Simulation summary

SrPt4O8 [R-3m, rhombohedral], on the lattice of SrNi4O8 | r2SCAN meta-GGA | electronic DOS in a window of about ±0.4 eV centered on the Fermi energy: 0.553 states/eV per atom
Fe2CoNi [F222, orthorhombic] | DFT (PBEsol) | electronic DOS in a window of about ±0.4 eV centered on the Fermi energy: 1.081 states/eV per atom | spin polarization near E_F: -28.18 % | highest phonon frequency at q = 0 for the cell used in the calculation: 327.8 cm^-1 | largest local magnetic moment (spin contribution): 2.576 μ_B
FeRuSi2 [P4/mmm] | r2SCAN meta-GGA (remark: doubtful: the average over energy may be far from the value at the Fermi level itself, and can even change the other way) | electronic DOS in a window of about ±0.4 eV centered on the Fermi energy: 0.227 states/eV per atom
Cr2MoRh9 [P-3m1] | DFT (PBEsol) | electronic DOS in a window of about ±0.4 eV centered on the Fermi energy: 0.929 states/eV per atom | spin polarization near E_F: 32.99 % | largest local magnetic moment (spin contribution): 1.965 μ_B
NbAlW10 [P-1, triclinic] | r2SCAN+SOC | electronic DOS in a window of about ±0.4 eV centered on the Fermi energy: 0.474 states/eV per atom
VWMo2Si8 [Pmmm] | HSE06 hybrid DFT | electronic DOS in a window of about ±0.4 eV centered on the Fermi energy: 0.211 states/eV per atom
Ti4NiZn [P4/mmm, tetragonal] | DFT-LDA | electronic DOS in a window of about ±0.4 eV centered on the Fermi energy: 0.893 states/eV per atom
YGa [Cmcm, orthorhombic] | rSCAN | electronic DOS in a window of about ±0.4 eV centered on the Fermi energy: 0.678 states/eV per atom